{"compound": "CoNi2Al4", "space_group": "R-3m", "system": "(0001) surface, 12.9 Å film", "method": "SCAN+rVV10", "calculated band gap [eV]": 0.00}
{"compound": "Pd8Au2Te", "space_group": "C2/m", "system": "(100) surface, 20.6 Å film", "method": "DFT (r2SCAN)", "surface energy [J m-2]": 1.59}
{"compound": "Ga4NPAs2", "space_group": "P-4m2", "system": "neutral N interstitial, 32-atom cell", "method": "DFT (LDA)", "net spin magnetisation per cell [μ_B]": 0.926, "maximum local spin moment [μ_B]": 0.345}
{"compound": "tetragonal calcium platinum phosphide CaPt3P", "space_group": "I4mm, no. 107", "system": "(100)-oriented surface, 4.0 Å thick film", "method": "PET-OMat-S (machine-learned potential)", "surface energy [J m-2]": 1.00}
{"compound": "monoclinic cadmium mercury telluride Cd5HgTe6", "space_group": "C2, no. 5", "method": "TM", "calculated min. direct gap [eV]": 0.655}
{"compound": "cubic intermetallic MgCd3Ta4Cu16", "space_group": "P-43m, no. 215", "method": "DFT (r2SCAN)", "E_f [eV per atom]": 0.14}
{"compound": "orthorhombic intermetallic Mg2La3Au3Sn", "space_group": "Amm2, no. 38", "system": "(010)-oriented surface, 13.1 Å thick film", "method": "BEEF-vdW", "remark": "doubtful: it includes the strain energy of another functional's geometry", "surface energy [J m-2]": 1.06}
{"compound": "orthorhombic Ga3BP4", "space_group": "Pmm2, no. 25", "method": "GFN1-xTB (tight binding)", "mean atomic volume [Å³ per atom]": 19.7}
{"compound": "orthorhombic intermetallic Pt2Cu3Zn3", "space_group": "Pmmm, no. 47", "system": "neutral Zn vacancy (V_Zn) (site 2 of 3), relative to the pure elements, supercell of 32 atoms", "method": "TM", "remark": "doubtful: it includes the strain energy of another functional's geometry", "ΔEf [eV]": 1.53}
{"compound": "rhombohedral intermetallic Sc2Au4ZnGa", "space_group": "R-3m, no. 166", "system": "(10-10)-oriented surface, 4.0 Å thick film", "method": "DFT (r2SCAN)", "electronic density of states near the Fermi level (within about 0.2 eV) [states/eV per atom]": 0.584}
{"compound": "tetragonal titanium sulfide Ti5S4", "space_group": "I4/m, no. 87", "system": "Se replacing S (Se_S), substituted fraction x = 1/12", "method": "DFT (PBEsol)", "substitutional energy [eV]": 0.65}
{"compound": "hcp titanium", "system": "substitutional Sr (Sr_Ti), 2.08% Sr-doped", "method": "DFT (LDA)", "electronic density of states near the Fermi level (within about 0.4 eV) [states/eV per atom]": 1.357}
{"compound": "monoclinic Sc6As2S", "space_group": "C2/m, no. 12", "system": "(110)-oriented surface, 10.6 Å thick film", "method": "DFT (r2SCAN)", "WF [eV]": 3.42}
{"compound": "RbKCd2As2", "space_group": "P-3m1", "system": "(11-20) surface, 4.5 Å film", "method": "hybrid DFT (HSE06)", "E_vac − E_VBM [eV]": 3.22}
{"compound": "orthorhombic BaCuSO", "space_group": "Pmmm, no. 47", "method": "hybrid DFT (HSE06)", "calculated band gap [eV]": 0.00}
{"compound": "monoclinic intermetallic Ru2Ir3Co2", "space_group": "C2/m, no. 12", "method": "DFT (r2SCAN)", "E_f [eV per atom]": 0.06}